First-principles data

Compound; Symmetry; Case; Functional; Remark; Result
Co₃AsO₈; R3̄m, No. 166; substitutional Bi on the As site, sublattice concentration 1/4; OFR2; -; "density of states within about 0.4 eV of the Fermi level 0.654 states/eV per atom; spin polarisation near the Fermi level -57.80 %; net spin moment of the cell 8 μB; largest spin moment on one atom 0.478 μB"
ordered Cd₀.₅Hg₀.₅Te(112̄0) surface; P3m1, No. 156; t_film = 11.5 Å; HSE03; -; ionization potential 5.49 eV
SrLaAgSTe₂(010) surface; Cmcm, No. 63; t_film = 14.4 Å; HISS; -; electron affinity 2.37 eV
TiRh3; Pm-3m; Y substituting for Ti, 12.5% Y; r²SCAN+rVV10; -; density of states within about 0.4 eV of the Fermi level 0.844 states/eV per atom
As₄O₂SeS₃; Cm, No. 8; -; r²SCAN+D3(BJ); doubtful; hole mass (harmonic mean over directions) 1.016 m_e
Sn5HgSe6; C2/m; neutral Sn vacancy (site 3 of 3), 36-atom cell; GAM; -; density of states within about 0.4 eV of the Fermi level 0.322 states/eV per atom
Mg₂Pb₂S₃Se; Pm, No. 6; neutral Se-on-S antisite defect (site 3 of 3), relative to the pure elements, supercell of 32 atoms; HSE; doubtful: it includes the strain energy of another functional's geometry; formation energy 0.14 eV
Hf₂Pt₂InSb(110) surface; I4̄2d, No. 122; t_film = 6.7 Å; mBEEF; doubtful: it includes the strain energy of another functional's geometry; surface energy 1.84 J/m2
Sn3Ge3Si2C4; P1; -; MACE-MPA-0 (machine-learned potential); doubtful: it relaxed to a cell whose proportions differ from the given one's by over 8%; formation energy 0.48 eV/atom
Sr₆Zn₅Al(010) surface; Cmmm, No. 65; t_film = 16.2 Å; r²SCAN+D3(BJ)-ATM; -; density of states within about 0.2 eV of the Fermi level 0.796 states/eV per atom
CsRbO2Cl; Cm; (010) surface, 9.7 Å film; r²SCAN+D3(BJ); doubtful: the reference from which the result counts may be unsound; surface energy 0.20 J/m2
CrMnSb₂O₈; Cmmm, No. 65; neutral Mn-on-Sb antisite defect, relative to the pure elements, supercell of 24 atoms; HSE; "not the ground state; doubtful: it includes the strain energy of another functional's geometry"; formation energy 1.10 eV
ordered Sn₀.₇₅Ge₀.₂₅O₂; C222, No. 21; neutral vacancy on the O sublattice (site 2 of 3), relative to the pure elements, supercell of 36 atoms; HSE; doubtful: it includes the strain energy of another functional's geometry; formation energy 3.95 eV
ordered Hf₀.₄Zr₀.₆C(100) surface; C2/m, No. 12; t_film = 4.7 Å; HSE; -; density of states within about 0.2 eV of the Fermi level 0.674 states/eV per atom
PtNi₄Cu₄(100) surface; I4/mmm, No. 139; t_film = 3.8 Å; r²SCAN; doubtful: the reference from which the result counts may be unsound; surface energy 2.05 J/m2
Ni₈In₂P; P4/mmm, No. 123; substitutional O on the P site, sublattice concentration 1/4; BEEF-vdW; -; density of states within about 0.4 eV of the Fermi level 0.884 states/eV per atom
α-hafnium metal(0001) surface; -; t_film = 10.0 Å; LDA; -; surface energy 1.96 J/m2
delafossite YCuO₂; R3̄m, No. 166; substitutional Nb on the Cu site, Nb doping level: 25%; PBEsol+SOC; doubtful: the cells may differ in a second way, such as a distortion that only some of them made, so their differences needn't come from the stated change; computed gap between filled and empty levels 0.000 eV
protactinium diphosphide; P4/nmm, No. 129; neutral vacancy on the P sublattice (5-fold site), phosphorus-rich, 24 atoms/cell; rMS-RPBEl; doubtful: it includes the strain energy of another functional's geometry; formation energy 3.06 eV
Tl2Pt2O7; Fd-3m; Ga substituting for Tl, 1 in 8; GGA-PBEsol; -; substitution energy -1.90 eV
Nb₃W₆TaMo₂; Immm, No. 71; -; rev-vdW-DF2; doubtful: it includes the strain energy of another functional's geometry; formation energy -0.08 eV/atom
Pb2GeBr6; P-31m; -; GLLB-SC; -; electron effective mass 0.45 m_e
Hf₃WAl₈; R3m, No. 160; -; TASK; -; density of states within about 0.4 eV of the Fermi level 0.418 states/eV per atom
LiCu3MnSe4; P-43m; -; PBEsol+DMFT; -; "largest lasting moment of a d shell in the paramagnet 3.495 μB; largest instantaneous moment of a d shell 3.700 μB"